{"compound": "one NH3 molecule on free-standing monolayer 1H-MoS2 with a vacancy of one Mo and all its six S neighbours", "system": "chemisorbed", "method": "r²SCAN+rVV10", "remark": "one such state, which may not be the lowest", "l_max of the N-H bonds in the molecule [Å]": 1.035, "max. atomic displacement (sheet) [Å]": 0.19, "total magnetization [μB]": 2, "size of the largest atomic magnetic moment antiparallel to the main moment, integrated over its PAW sphere [μB]": 0.28, "maximum atomic magnetic moment, absolute value integrated over the PAW sphere [μB]": 0.77}